Simulation summary

We ran GGA-PBEsol on HfSeBr₂ [R3m] (remark: doubtful: it relaxed to a cell whose proportions differ from the given one's by over 8%) and found that its mean electron mass is 1.50 electron masses.
We ran SCAN on Pt₂NiGa [P4/mmm] and found that its net moment is 0.22 μB per atom.
We ran r²SCAN+D3(BJ) on C26H12Cl4GaS14 [P21/m] and found that its energy of formation is -0.06 eV per atom.
When Fe₄NiAl₅ [P4/mmm] is calculated with GGA-PBEsol, the energy of formation is -0.44 eV per atom.